DFT results

W3Se5S, freestanding sheet, ε_biax = +1% in plane; Stillinger-Weber (force field); strain energy 2.892 meV per atom; mean normal membrane stress (tension positive) 1.479 N/m
ZrTe5 (zirconium pentatelluride) (space group Cmcm), +2% [100] uniaxial strain; PET-OMat-S+D3(BJ) (machine-learned potential); strain energy 1.956 meV per atom; applied uniaxial stress (σ > 0 for tension) 1.025 GPa
CdZnSSe (space group Pmc21), +2.4% [010] uniaxial strain; MACE-MPA-0 (machine-learned potential); strain energy 2.441 meV per atom; applied uniaxial stress (σ > 0 for tension) 1.325 GPa
kyawthuite (bismuth antimonate), biaxial ε∥ = +1%, (001) plane; PET-OMat-S (machine-learned potential); strain energy 1.809 meV per atom; mean biaxial stress (tension positive) 2.000 GPa
CoNiSi4 (space group R-3m), biaxial ε∥ = +2%, (0001) plane; CHGNet 0.3.0 (machine-learned potential); strain energy 5.823 meV per atom; mean biaxial stress (tension positive) 2.970 GPa
21R-silicon carbide, biaxial ε∥ = +2.4%, (0001) plane; PET-OMat-S (machine-learned potential); strain energy 20.09 meV per atom; mean biaxial stress (tension positive) 12.16 GPa
SrBaZr2O6 (space group P4/mmm), -0.75% uniaxial strain along [100]; PET-OMAD-S+D3(BJ) (machine-learned potential); strain energy 0.786 meV per atom; applied uniaxial stress (σ > 0 for tension) -2.395 GPa
ScYO3 (space group R3c), -2.25% [0001] uniaxial strain; PET-MAD-S 1.6 (machine-learned potential); strain energy 3.229 meV per atom; applied uniaxial stress (σ > 0 for tension) -3.620 GPa
zinc blende indium phosphide (space group F-43m), biaxial ε∥ = +0.5%, (001) plane; PBE; strain energy 0.341 meV per atom; mean biaxial stress (tension positive) 0.413 GPa
SOD-magnesium oxide, -3% equibiaxial strain in (001), other strain components zero; PET-OMAD-S (machine-learned potential); strain energy 20.59 meV per atom; mean biaxial stress (tension positive) -8.015 GPa
Hf4CN2 (space group I-4m2), biaxial ε∥ = -1.6%, (100) plane; PBEsol (remark: doubtful); strain energy 8.817 meV per atom
GeSi3 (space group Cmcm), +1.5% [001] uniaxial strain; GFN1-xTB (tight binding); strain energy 1.770 meV per atom; applied uniaxial stress (σ > 0 for tension) 1.659 GPa
InGa3Se3S (space group P3m1), biaxial ε∥ = -1.6%, (0001) plane; PBE+D3(BJ); strain energy 4.610 meV per atom; mean biaxial stress (tension positive) -1.750 GPa
Al3InAs4 (space group P-43m), -1% [110] uniaxial strain; MACE-MPA-0+D3(BJ) (machine-learned potential); strain energy 0.634 meV per atom; applied uniaxial stress (σ > 0 for tension) -0.849 GPa
MgLa2TiO6 (space group P21/c), applied [010]–[100] shear of +1.5%; LDA; strain energy 0.743 meV per atom; shear component of the stress tensor 1.343 GPa
LiPd (space group P-6m2), +3% equibiaxial strain in (10-10), other strain components zero; PET-OMAD-S (machine-learned potential); strain energy 14.10 meV per atom; mean biaxial stress (tension positive) 5.188 GPa
B1 lead sulfide, applied [001]–[110] shear of +1.2%; optB86b-vdW; strain energy 0.227 meV per atom; shear component of the stress tensor 0.231 GPa
BaPbHf2O6 (space group Pmm2), +1.6% uniaxial strain along [001]; SCAN; strain energy 2.122 meV per atom; applied uniaxial stress (σ > 0 for tension) 2.850 GPa
ZB indium arsenide, biaxial ε∥ = -1.2%, (111) plane; CHGNet 0.3.0 (machine-learned potential); strain energy 1.159 meV per atom; mean biaxial stress (tension positive) -0.386 GPa
BaSrTi2O6 (BST50) (space group Fm-3m), +1% [110] uniaxial strain; rigid-ion Morse (force field); strain energy 0.921 meV per atom; applied uniaxial stress (σ > 0 for tension) 2.352 GPa
cubic perovskite barium titanate, +1% [110] uniaxial strain; PBEsol; strain energy 1.029 meV per atom; applied uniaxial stress (σ > 0 for tension) 2.874 GPa
ε-dititanium nitride (space group P42/mnm), -2.4% equibiaxial strain in (001), other strain components zero; GFN1-xTB (tight binding); strain energy 18.23 meV per atom; mean biaxial stress (tension positive) -10.83 GPa
ZnSnN2 (zinc tin nitride) (space group R3m), +2.25% equibiaxial strain in (11-20), other strain components zero; PBE; strain energy 11.78 meV per atom; mean biaxial stress (tension positive) 5.832 GPa
AuCuSn8 (space group C222), +1% [100] uniaxial strain; PBEsol; strain energy 0.427 meV per atom; applied uniaxial stress (σ > 0 for tension) 0.629 GPa